DFT results

Within r2SCAN, Na6Cd7S10 in Cm is found to have a mean Bader charge (Na) of 0.86 e, a mean Bader charge (Cd) of 0.89 e and a mean Bader charge (S) of -1.14 e.

Within r2SCAN, CdK<sub>2</sub>O<sub>4</sub>Si in Pca2<sub>1</sub> is found to have a mean Bader charge (K) of 0.85 e, a mean Bader charge (Cd) of 1.26 e, a mean Bader charge (Si) of 3.29 e and a mean Bader charge (O) of -1.56 e.

Within r2SCAN, Mn<sub>4</sub>PdV<sub>5</sub> in P4/mmm is found to have a mean Bader charge (V) of 0.67 e, a mean Bader charge (Mn) of -0.58 e and a mean Bader charge (Pd) of -1.05 e.

Ba2Sc2(B2O5)(BO3)2 in C2/c was studied in r2SCAN, where its mean Bader charge (Ba) equals 1.66 e, its mean Bader charge (Sc) equals 2.16 e, its mean Bader charge (B) equals 2.41 e and its mean Bader charge (O) equals -1.57 e.

AgAu<sub>4</sub>Cu in Cmmm was studied in r2SCAN, where its mean Bader charge (Cu) equals 0.41 e, its mean Bader charge (Ag) equals 0.28 e and its mean Bader charge (Au) equals -0.17 e.

Within r2SCAN, Ge<sub>2</sub>LaPtZn in I-4m2 is found to have a mean Bader charge (La) of 1.53 e, a mean Bader charge (Pt) of -1.10 e, a mean Bader charge (Zn) of 0.30 e and a mean Bader charge (Ge) of -0.37 e.

AlNO<sub>2</sub>Zn<sub>2</sub> in Cmc2<sub>1</sub> was studied in r2SCAN, where its mean Bader charge (Zn) equals 1.22 e, its mean Bader charge (Al) equals 2.52 e, its mean Bader charge (O) equals -1.46 e and its mean Bader charge (N) equals -2.05 e.

Mg2InSb2 in P-3m1 was studied in r2SCAN+rVV10, where its mean Bader charge (Mg) equals 1.52 e, its mean Bader charge (In) equals 0.54 e and its mean Bader charge (Sb) equals -1.80 e.

MnFeAl2 in P4/mmm was studied in r2SCAN, where its mean Bader charge (Mn) equals -0.42 e, its mean Bader charge (Fe) equals -0.90 e and its mean Bader charge (Al) equals 0.66 e.

Within r2SCAN, Au<sub>2</sub>LaSc<sub>3</sub> in Pmc2<sub>1</sub> is found to have a mean Bader charge (La) of 1.19 e, a mean Bader charge (Sc) of 1.45 e and a mean Bader charge (Au) of -2.78 e.

V11Ru in Immm was studied in r2SCAN, where its mean Bader charge (V) equals 0.17 e and its mean Bader charge (Ru) equals -1.82 e.

Ir<sub>12</sub>Mg<sub>2</sub>P<sub>7</sub> in P-6 was studied in r2SCAN, where its mean Bader charge (Mg) equals 1.69 e, its mean Bader charge (Ir) equals -0.34 e and its mean Bader charge (P) equals 0.11 e.